DFT-LDA predicts that a Ba_La center in Rb2LaOsO6 (No. 225) (1 of 4 replaced) has a DOS within ~0.4 eV of EF of 0.391 states/eV per atom.